Compound & Case & Method & Initial-state length of the breaking C–N bond [angstrom] \\
\hline
otherwise H-covered diamond(111) & reaction NH2* → NH2(g) (desorption of a radical) at a surface C atom, a neighbouring C bears H, 0.88 nm² cell & r²SCAN+rVV10 & 1.47 \\